## MgCr5S8 (I-4m2, no. 119), neutral vacant Cr site (Va_Cr) (6-fold site), supercell size: 28 atoms, reference: pure elements
SevenNet-l3i5 (machine-learned potential) results
energy of formation: 2.8 eV

## RbAuBr4 (001) (P2_1/c, no. 14), 13.1 Å thick film
sX-LDA results
ionisation energy: 7.5 eV

## Ca2Pd2Ag (100) (Immm, no. 71), 8.9 Å thick film
r2SCAN+SOC results
remark: doubtful: it includes the strain energy of another functional's geometry
surface energy σ: 1.0 J m-2

## MgHgTe2 (I-42d)
DFT (LDA) results
remark: doubtful: it includes the strain energy of another functional's geometry
formation energy: -0.5 eV per atom

## WMo4S5Se5 (Cm, no. 8)
HSE06+D3(BJ) results
computed bandgap energy: 1.5 eV

## InAl2NP2 (Imm2, no. 44)
hybrid DFT (HSE06) results
computed bandgap energy: 1.7 eV

## Hf4InC2As (11-20) (P-6m2, no. 187), 8.3 Å thick film
r2SCAN+SOC results
remark: doubtful: it includes the strain energy of another functional's geometry
surface energy σ: 2.2 J m-2

## Rh4Zn2SnSi (P4/mmm)
DFT (r2SCAN) results
unit cell dimension a: 4.131 Å
lattice constant c: 6.514 Å